* TiAgAl6 (P-6m2): r2SCAN ρλ figure of merit along the worst transport axis 17.5 ×10⁻¹⁶ Ω m²
* CaNi2P2 (I4/mmm, No. 139): r2SCAN ρλ figure of merit along the worst transport axis 13.7 ×10⁻¹⁶ Ω m²
* SnMoO4 (I41md, No. 109): r2SCAN ρλ figure of merit along the worst transport axis 206 ×10⁻¹⁶ Ω m², spin polarization P of the electric current 100 %
* Zr5Ru6Sb (Immm, No. 71): r2SCAN ρλ figure of merit along the worst transport axis 38.2 ×10⁻¹⁶ Ω m²
* Y3NiIn2Ga3 (P-62m, No. 189): r2SCAN ρλ figure of merit along the worst transport axis 37.9 ×10⁻¹⁶ Ω m²
* Ag2CuGeSe4 (I-4, No. 82): r2SCAN ρλ figure of merit along the worst transport axis 29.8 ×10⁻¹⁶ Ω m²
* Y3Mg3RhGa2 (P-62m, No. 189): r2SCAN ρλ figure of merit along the worst transport axis 21.1 ×10⁻¹⁶ Ω m²
* Hf2SbTe2 (P21/m, No. 11): r²SCAN+rVV10 ρλ figure of merit along the worst transport axis 68.3 ×10⁻¹⁶ Ω m²